Computed values

MACE-MPA-0 (machine-learned potential) predicts that I_Te in TiSTe [P2/m, no. 10] (1/8 substitution) (remark: doubtful: it includes the strain energy of another functional's geometry) has an energy of substitution of -0.24 eV.

PBEsol gives Al_Si (next to 4 Ir and 1 Si) in La2Ir3RhSi4 [C222, no. 21] (1/12 substitution) an energy of substitution of 0.53 eV.

PBEsol gives Cl_Te in Ga4SnSb2Te [I-42m, no. 121] (1/4 substitution) (remark: doubtful) an energy of substitution of 0.37 eV.

r2SCAN gives Zn_Al in PtPdAl [Pnma, no. 62] (1/8 substitution) an energy of substitution of 1.16 eV.

PBEsol predicts that Si_Sn in L12 Pd3Sn [Pm-3m, no. 221] (1/8 substitution) has an energy of substitution of 0.48 eV.

PBEsol predicts that Cd_V in A15 V3Pd [Pm-3n, no. 223] (1/24 substitution) has an energy of substitution of 0.87 eV.

OFR2 predicts that In_Bi (next to 2 S and 4 Te) in Bi2Sb4STe8 [P1, no. 1] (1/4 substitution) (remark: doubtful: it includes the strain energy of another functional's geometry) has an energy of substitution of -0.24 eV.

r²SCAN+SOC predicts that Zr_Ca in Ca2Pd3Zn [R-3m, no. 166] (1/8 substitution) has an energy of substitution of 1.04 eV.

PET-OMat-S (machine-learned potential) predicts that Al_Si in CeSi2 [I4_1/amd, no. 141] (1/20 substitution) has an energy of substitution of 0.26 eV.

SOGGA11 gives Pd_W in body-centered cubic W (1/32 substitution) (remark: doubtful: it includes the strain energy of another functional's geometry) an energy of substitution of 1.17 eV.

r2SCAN gives Ga substituting for Hg in Cu2HgSiSTe3 [Cm] (1 in 4) an energy of substitution of 0.18 eV.

r²SCAN+D3(BJ)-ATM+SOC gives Sr substituting for K in KNaCd2Sb2 [P-3m1] (1 in 4) (remark: doubtful: it includes the strain energy of another functional's geometry) an energy of substitution of -0.61 eV.

r2SCAN gives Ag_Zn (next to 2 Pd and 10 Zn) in PdZn8 [I4/mmm, no. 139] (1/24 substitution) an energy of substitution of -0.12 eV.

OFR2 predicts that Ru substituting for Si (4-fold site) in BaSi4O9 [P-6c2] (1 in 8) (remark: doubtful: it includes the strain energy of another functional's geometry) has an energy of substitution of 6.85 eV.

BEEF-vdW predicts that W_V (site 2 of 4) in V3S5 [P-1, no. 2] (1/12 substitution) (remark: doubtful: it includes the strain energy of another functional's geometry) has an energy of substitution of 0.98 eV.

PBEsol+D3 predicts that Ga_Cu in CuAlTe2 [I-42d, no. 122] (1/10 substitution) (remark: doubtful: it includes the strain energy of another functional's geometry) has an energy of substitution of 0.99 eV.

N12 gives As substituting for P (site 5 of 7) in Ga2Al5P7 [R3m] (1 in 21) (remark: doubtful: it includes the strain energy of another functional's geometry) an energy of substitution of 0.40 eV.

LDA predicts that Mn_Ti (14-fold site) in Ti3SiC [Cmcm, no. 63] (1/18 substitution) (remark: doubtful: it includes the strain energy of another functional's geometry) has an energy of substitution of 1.28 eV.

PET-MAD-S 1.6 (machine-learned potential) predicts that Mg_In in RuIn2 [P4/mmm, no. 123] (1/16 substitution) has an energy of substitution of 0.20 eV.

rMS-RPBEl predicts that Bi substituting for Pt (site 1 of 2) in D024 TiPt3 [P63/mmc] (1 in 24) (remark: doubtful: it includes the strain energy of another functional's geometry) has an energy of substitution of 3.18 eV.

vdW-DF3-opt2 gives N_P (site 1 of 4) in Ga5AlP4As2 [Pm, no. 6] (1/8 substitution) (remark: doubtful: it includes the strain energy of another functional's geometry) an energy of substitution of 1.05 eV.

LDA predicts that Co_Ir in Ba6IrPt2 [R-3, no. 148] (1/4 substitution) (remark: doubtful: it includes the strain energy of another functional's geometry) has an energy of substitution of 1.67 eV.

PBEsol predicts that Sn_Ga in NbRhCoGa [F-43m, no. 216] (1/8 substitution) has an energy of substitution of 0.76 eV.

r²SCAN+D3(BJ) gives Sn_Se in 1T-VSe2 (1/18 substitution) (remark: doubtful: it includes the strain energy of another functional's geometry) an energy of substitution of 1.33 eV.